First-principles data

Q: What does MEAM (force field) give for Cr8Co (I4/mmm) (remark: without LO-TO splitting)?
A: The highest Γ-point phonon frequency is 299 cm^-1.